Computed values

According to transition-state theory on r2SCAN+rVV10, the reaction O-H* + SiCl4 → O-SiCl3* + HCl on a-Si<sub>2</sub>N<sub>2</sub>O with NH<sub>2</sub>, OH and NH surface densities of 1.7, 3.4 and 3.4 nm⁻² (1.18 nm² periodic slab, gas held at 10 Pa) (remark: this method missed its lab check on sticking probabilities; its edge-sharing tetrahedra may be unusually reactive; one patch of a glass that a learned potential made; the slab has a lower form; with estimated vibrations) has a common logarithm of the net per-site reaction rate in s⁻¹ at 150 °C, competition from other reactions ignored of -1.7, a common logarithm of the net per-site reaction rate in s⁻¹ at 250 °C, competition from other reactions ignored of -1.5, a common logarithm of the net per-site reaction rate in s⁻¹ at 350 °C, competition from other reactions ignored of -1.3 and a common logarithm of the net per-site reaction rate in s⁻¹ at 450 °C, competition from other reactions ignored of -1.2.
At the PBEsol ΔSCF on r2SCAN+rVV10 geometries level, a Cl atom (in Cl4Ta; bonded to Ta; one of 2 alike) of the adsorbed product of the step O-H* + TaCl5 → O-TaCl4* + HCl on hydroxylated m-HfO<sub>2</sub>(001) at a bridging OH coverage of 7.6 nm⁻² (coverage 0.95 × 10¹⁴ cm⁻²) (remark: its lab check passed, but had no case like this; the product may have lower forms) shows a binding energy E<sub>b</sub> of the chlorine 2p3/2 level with respect to the vacuum level of the surface without adsorbates (calibrated to one measured line) of 203.81 eV.